{"compound": "hydroxylated monoclinic HfO2(-111) surface (2.3 terminal OH/nm², 2.3 bridging OH/nm²)", "system": "surface Hf atom (bonded to 6 O, and to O of the adsorbate; 1.8 Å below the adsorbate-free surface's top heavy atom; one of 2 alike) beside the adsorbed product of the step O-Hf(OtBu)3* + H2O → O-Hf(OH)(OtBu)2* + tBuOH (earlier: Hf(OtBu)4 binds at O-H and loses OtBu as tBuOH), adsorbate coverage of 0.76 per nm²", "method": "PBEsol ΔSCF on r2SCAN+rVV10 geometries", "remark": "its lab check passed, but had no case like this; its calibration, in a metal, may not carry over; the product may have lower forms; less sure for a transition metal in a compound", "Hf 4f7/2 core ionization energy (relative to the vacuum level of the surface with no adsorbate, calibrated using one experimental peak) [eV]": 21.11}